Relaxed structures from a DFT study of these cases:
- an O vacancy with added 2 H near the interface of Si4O5N2 on Si(001)
- an O vacancy near the interface of Si4O5N2 on Si(001)

They can include metastable forms and reference structures, such as a clean host or a free molecule. Learned potentials proposed many of the starting structures, and made any amorphous part.

A periodic cell (H8N22O53Si154), relaxed in HSE06:
237
Lattice="11.5491 0 0 0 11.5491 0 -0.5436 -0.5228 28.8671" pbc="T T T"
O 10.886 7.315 0.191
O 3.291 11.32 0.345
O 0.379 11.353 0.33
Si 10.288 11.423 0.53
Si 9.282 3.826 0.587
O 5.128 6.028 0.609
Si 4.932 11.249 0.632
Si 2.185 3.55 0.674
Si 4.559 7.54 0.672
Si 5.17 3.277 0.844
Si 9.443 7.459 1.025
Si 2.262 7.582 1.05
Si 1.835 11.349 1.138
Si 9.555 1.787 1.843
O 5.55 8.074 1.849
Si 5.454 5.236 2.046
Si 1.791 5.516 2.045
Si 9.541 9.586 1.986
Si 5.477 1.45 2.148
Si 9.374 5.514 2.233
Si 1.835 1.822 2.252
Si 5.525 9.663 2.294
Si 1.808 9.423 2.397
Si 7.575 1.714 3.276
Si 11.351 1.858 3.429
Si 7.382 5.596 3.42
Si 11.398 5.556 3.437
Si 7.605 9.653 3.402
Si 3.643 5.559 3.522
Si 11.331 9.454 3.53
Si 3.695 1.719 3.645
Si 3.683 9.566 3.748
Si 7.492 3.645 4.739
Si 7.495 7.604 4.704
Si 7.577 -0.068 4.83
Si 11.354 7.494 4.818
Si 11.362 11.447 4.792
Si 3.7 3.683 4.923
Si 11.377 3.703 4.869
Si 3.696 7.513 4.88
Si 3.64 11.444 5.062
Si 9.404 7.529 6.134
Si 9.477 -0.108 6.194
Si 1.747 3.682 6.24
Si 5.644 3.669 6.22
Si 9.411 3.698 6.163
Si 1.734 7.532 6.189
Si 5.641 7.553 6.184
Si 5.656 11.424 6.227
Si 1.666 11.434 6.259
Si 5.651 5.625 7.549
Si 9.421 5.628 7.535
Si 1.711 9.473 7.534
Si 5.621 9.479 7.549
Si 9.448 9.476 7.502
Si 1.728 1.78 7.614
Si 5.628 1.764 7.594
Si 9.458 1.791 7.567
Si 1.749 5.627 7.577
Si 3.685 1.752 8.919
Si 7.542 1.756 8.934
Si 3.703 5.633 8.91
Si 7.538 5.631 8.94
Si 11.357 5.632 8.918
Si 3.653 9.495 8.864
Si 7.545 9.49 8.898
Si 11.36 9.485 8.896
Si 11.367 1.779 8.954
Si 3.669 7.597 10.244
Si -0.168 -0.163 10.302
Si 3.669 -0.171 10.277
Si 7.534 -0.161 10.306
Si -0.168 3.698 10.284
Si 3.697 3.679 10.253
Si 7.532 3.68 10.257
Si -0.167 7.588 10.261
Si 7.543 7.585 10.263
Si 5.581 -0.162 11.647
Si 9.442 3.644 11.599
Si 1.78 3.661 11.62
Si 5.617 3.686 11.612
Si 1.755 7.563 11.638
Si 9.47 7.611 11.613
Si 5.598 7.667 11.587
Si 1.771 -0.172 11.675
Si 9.463 -0.155 11.669
Si 9.489 5.615 12.816
Si 5.571 5.702 12.817
Si 1.771 5.592 12.941
Si 1.756 1.758 13.039
Si 5.583 1.76 12.995
Si 9.453 1.763 13.035
Si 1.813 9.461 13.065
Si 5.636 9.523 13.093
Si 9.454 9.496 13.059
Si 7.538 5.788 14.033
Si -0.206 5.433 14.213
Si 3.729 5.681 14.259
Si -0.175 1.708 14.417
Si 7.496 1.724 14.364
Si 3.691 1.817 14.402
Si -0.147 9.418 14.377
Si 3.733 9.462 14.498
Si 7.57 9.621 14.508
Si 7.344 3.863 15.259
Si -0.116 7.353 15.49
Si 7.576 7.549 15.599
Si 3.643 3.824 15.689
Si -0.181 -0.238 15.784
Si 3.752 -0.093 15.779
Si -0.252 3.618 15.8
Si 3.787 7.468 15.822
Si 7.631 -0.015 16.042
Si 9.077 3.852 16.725
Si 5.642 4.454 16.77
Si 1.727 6.909 16.843
Si 9.534 7.06 16.798
H 1.733 1.694 16.938
Si 5.817 6.801 16.942
Si 1.761 0.196 16.968
Si 1.735 4.382 16.995
Si 5.582 -0.021 17.287
N 9.301 5.409 17.416
Si 9.687 -0.071 17.461
O 8.305 2.75 17.744
O 1.429 7.988 18.055
O 5.369 10.135 18.182
O 6.052 3.954 18.314
N 5.646 1.361 18.401
O 2.048 3.664 18.443
N 9.84 7.58 18.448
O 9.508 10.173 18.411
O 10.214 1.078 18.534
O 6.303 6.971 18.507
Si 6.906 2.599 18.577
Si 9.695 5.95 18.976
Si 1.848 -0.021 19.299
Si 9.426 8.91 19.421
H 10.904 5.283 19.501
O 3.413 8.708 19.517
Si 4.433 9.969 19.522
N 3.561 -0.077 19.58
Si 1.797 8.448 19.551
Si 4.535 1.348 19.764
N 1.033 1.496 19.88
Si 1.908 3.036 19.933
Si 7.149 7.075 19.892
Si 10.863 1.312 20.022
N 7.828 8.671 20.006
N 1.176 10.037 19.98
O 7.407 2.314 20.077
N 8.481 5.931 20.15
O 1.265 7.175 20.442
N 3.458 2.539 20.539
O 1.189 4.291 20.74
O 7.553 -0.292 20.832
O 10.399 9.043 20.757
O 5.423 9.715 20.773
O 10.633 0.003 20.928
O 10.143 2.483 20.884
H 6.147 6.873 20.942
Si 7.023 9.746 21.059
Si 7.04 1.205 21.221
Si -0.069 10.205 21.161
N 5.356 1.195 21.313
Si 0.865 5.818 21.314
Si 9.074 5.675 21.743
Si 3.86 1.623 22.045
H 2.889 0.526 22.058
N 10.813 5.91 22.069
O 8.705 4.179 22.225
Si 9.269 2.674 22.259
O 7.976 1.699 22.439
H 1.87 5.963 22.366
O 8.129 6.703 22.574
O 7.295 9.253 22.591
O 0.592 10.355 22.646
Si 7.224 7.808 23.322
O 5.636 7.415 23.383
O 3.94 2.043 23.621
O 10.168 2.411 23.565
H 1.496 5.196 23.792
Si 10.931 6.161 23.792
O 10.74 7.752 24.109
Si 1.014 10.874 24.153
O 2.509 -0.056 24.366
H 7.077 4.361 24.386
O 3.211 8.052 24.362
N 0.772 5.418 24.458
O 9.615 5.525 24.496
O 0.038 0.519 24.617
Si 4.704 7.501 24.705
Si 3.575 1.056 24.904
Si 10.49 1.65 24.948
N 7.809 7.752 24.934
N 0.875 9.464 25.119
N 7.097 4.952 25.203
Si 8.358 6.097 25.346
O 4.901 0.287 25.428
O 4.599 6.02 25.39
Si 10.897 8.753 25.376
O 9.78 9.905 25.498
O 9.213 0.912 25.619
Si 2.188 8.483 25.57
N 5.36 8.621 25.834
O 11.008 2.76 25.993
Si 7.04 8.839 26.048
N 7.257 10.561 26.042
O 3.029 1.983 26.112
Si 1.317 5.554 26.071
Si 5.723 5.144 26.197
O 1.832 7.074 26.29
Si 8.887 11.02 26.278
O 2.466 4.492 26.478
Si 5.912 -0.073 26.662
O 10.901 7.897 26.744
O 2.949 9.391 26.655
N 5.086 3.677 26.824
Si 3.393 3.289 27.037
N 8.85 6.18 26.968
N -0.031 5.242 27.084
Si 4.436 9.107 27.186
O 6.467 1.302 27.317
Si -0.423 3.588 27.369
O 6.28 6.041 27.442
Si 10.436 6.516 27.463
O 7.428 8.392 27.566
N 5.08 10.545 27.889
O 9.198 11.027 27.872
Si 6.056 2.748 27.954
Si 7.606 6.813 27.968
O 0.688 2.823 28.243
O 4.347 7.907 28.245
O 9.837 3.537 28.302
O 7.394 3.435 28.537
H 1.189 7.296 28.567
N 3.171 2.965 28.744
